DFT results

When an O vacancy with 2 N in place of 2 O beside it near the interface of amorphous Al2O3 on amorphous InGaZnO4 (at a depth of 1.5 Å in amorphous InGaZnO4 from interface 1) is calculated with DFT-HSE06 (remark: one site in one model; the glass itself may hold the carrier; the defect moves or rebonds away from this site; this method missed its lab check), the thermodynamic charge-state transition energy (+4/+3) measured from the valence band top of amorphous InGaZnO4 is 0.95 eV.